{"formula": "Al7BN8", "sg": "Cm, #8", "case": "Pt_B defect, chemically ordered alloy", "xc": "r2SCAN meta-GGA", "distance between Pt and its nearest neighbor N in the -2 charge state [Å]": 2.16, "Δr(Pt) from the lattice site, q = -2 [Å]": 0.46, "distance between Pt and its nearest neighbor N in the -3 charge state [Å]": 2.16, "Δr(Pt) from the lattice site, q = -3 [Å]": 0.62}
{"formula": "BN", "sg": "F-43m", "case": "Pt on B's site", "xc": "r2SCAN meta-GGA", "distance between Pt and its nearest neighbor N in the -1 charge state [Å]": 1.91, "Δr(Pt) from the lattice site, q = -1 [Å]": 0.12, "distance between Pt and its nearest neighbor N in the -2 charge state [Å]": 1.94, "Δr(Pt) from the lattice site, q = -2 [Å]": 0.03, "distance between Pt and its nearest neighbor N in the -3 charge state [Å]": 1.96, "Δr(Pt) from the lattice site, q = -3 [Å]": 0.02}